First-principles data

At the HSE06 level, cesium hexafluorohafnate(10-10) surface [#164] (Cs-terminated, with F beneath, from the bulk band edges) shows an E_vac − E_VBM of 8.82 eV.

According to HSE06, a pair made of interstitial H and interstitial H in fluorite calcium fluoride (remark: shallow levels aren't counted) has a most positive stable net charge of 2 e and a minimum stable charge of -2 e.